Calculated properties

compound; symmetry; functional; remark; result
reaction NbCp(CO)4* + H* → Nb(CO)4* + CpH* on Si-terminated NbSi2(10-12); -; harmonic transition-state theory on RPBE//rev-vdW-DF2; "the saddle is only one stage's, and another may be higher; the barrier may be far too high, as the path may not begin at the reactant's lowest pose; DFT didn't follow the whole path"; "log10 k_fwd (s⁻¹ per site, unit coverages) at 200 °C -3.8; log10 k_fwd (s⁻¹ per site, unit coverages) at 300 °C -0.7; log10 k_fwd (s⁻¹ per site, unit coverages) at 400 °C 1.5"
LiPd2Sn; Fm-3m; r2SCAN + Boltzmann transport; "this method missed its lab check; the phonons aren't converged; the lattice has imaginary phonons at 295 K in one or more functionals"; "phonon contribution to the electrical resistivity at 295 K 9.05 μΩ·cm; phonon contribution to the electrical resistivity at 373 K 11.6 μΩ·cm; phonon contribution to the electrical resistivity at 673 K 21.0 μΩ·cm"